free-standing HfO2 slab (parent phase: polar orthorhombic Pca21, orientation: (011), cation layers: 8), polar axis: c, biaxial strain: +3%, adsorbates per 39 Å² cell: 1 OH⁻ (positive face) + 1 H⁺ (negative face) by r2SCAN+rVV10 (remark: the same calculation in HSE06 missed its lab check; sensitive to the arrangement of H; the k-mesh can miss a band edge) → IP (bulk VBM, P⁺ surface) 7.59 eV, ionisation energy I from bulk Ev at the surface with negative bound charge 5.78 eV
free-standing (101) slab of tetragonal (P42/nmc) ZrO2 with 5 cation layers, +3% biaxially strained bare slab, indexed to a 3.6 × 3.6 × 5.2 Å cell by one-shot HSE06 on r2SCAN+rVV10 orbitals and geometries (remark: this method missed its lab check; it may have no barrier to the lower form; only metastable; the k-mesh can miss a band edge) → ionization energy from the bulk VBM averaged over both surfaces 8.07 eV